ωB97M-V//r2SCAN+rVV10 predicts that the reaction O-H* + Ta(NMe2)5 → O-Ta(NMe2)4* + HNMe2 (Ta(NMe2)5 = pentakis(dimethylamido)tantalum) at a full inhibitor layer of bis(dimethylamino)dimethylsilane (bound by SiMe2(NMe2)2 + H* → SiC4H12N* + C2H7N; 2.1 per nm²), less one molecule per cell, on amorphous SiO2 film surface with an areal OH density of 4.1/nm² (1.45 nm² cell) (remark: not checked against measurements; one patch of a glass that a learned potential made; the reference layer relaxed to a lower form; the slab has a lower form) has a transition-state energy referenced to the reactants at infinite separation of -0.51 eV, an activation barrier from the adsorbed state of 0.46 eV, a ΔETS, inhibited minus uninhibited surface, each at its best site of 0.65 eV, a reaction energy to the adsorbed products, relative to the separated reactants of -1.43 eV and a net reaction energy with reactants and products at infinite separation of -0.75 eV.